Computed values

| crystal | symmetry | functional | result |
|---|---|---|---|
| ErReB4 | Pbam, no. 55 | r2SCAN | average Bader volume of Er 12.9 Å3; average Bader volume of Re 14.4 Å3; average Bader volume of B 8.4 Å3 |
| La7SbAs5 | Cmcm, no. 63 | r2SCAN+rVV10 | average net Bader charge per La atom 1.51 e; average net Bader charge per Sb atom -1.77 e; average net Bader charge per As atom -1.75 e |
| TiRhPtGa | I-4m2 | r2SCAN | minimum Rh–Ga interatomic distance 2.70 Å; minimum Ti–Pt interatomic distance 2.70 Å; minimum Ti–Rh interatomic distance 2.70 Å |
| C7H10FO7PS | P-1, no. 2 | r2SCAN+rVV10 | mean atomic volume 9.5 Å³/atom |
| NaBeN | Cmce | r2SCAN | minimum Be–N interatomic distance 1.64 Å; minimum Na–N interatomic distance 2.54 Å |
| ScCr6P4 | P-6m2, no. 187 | r2SCAN | enthalpy of formation -0.62 eV per atom |
| CsCaBiO3 | P21/m | r2SCAN+rVV10 | me* along b 1.8 m_0; electron effective mass at 5° from the a axis 1.8 m_0; electron mass 5° off the ab-plane normal 2.1 m_0 |
| LaPd10Pt2 | Fmmm, no. 69 | r2SCAN | volume-specific absorption cross-section σ_abs/V of a small sphere in H₂O (400–700 nm) 16 μm²/μm³; volume-specific absorption cross-section σ_abs/V of a small sphere in H₂O (700–1350 nm) 4.1 μm²/μm³ |
| BiSc3(BO3)4 | R32 | r2SCAN shifted to the HSE06 gap + spin-orbit coupling | direct absorption edge (α = 1 μm⁻¹) 4.23 eV; calculated absorption onset relative to the band gap 0.04 eV; direct absorption edge (α = 10 μm⁻¹) 4.38 eV; α_dir(589 nm) 0.00 per μm; photovoltaic efficiency limit of a 0.5 μm film from direct optical transitions 0.0 % |
| SrPdZnSn2 | P4/nmm, no. 129 | r2SCAN | 4d-projected local density of states at the Fermi level per eV per strontium atom 0.28; 4d-projected local density of states at the Fermi level per eV per palladium atom 0.25; 3d-projected local density of states at the Fermi level per eV per zinc atom 0.009; 5s-projected local density of states at the Fermi level per eV per tin atom 0.069; 5p-projected local density of states at the Fermi level per eV per tin atom 0.46 |
| CaMgCu2Ge2 | P-3m1, no. 164 | r2SCAN | imaginary part of the interband dielectric function at 3 eV 16; imaginary part of the interband dielectric function at 5 eV 8.0 |
| CaHf2Pd9 | P4/mmm, no. 123 | r2SCAN | imaginary part of the interband dielectric function at 3 eV 19; imaginary part of the interband dielectric function at 5 eV 7.7 |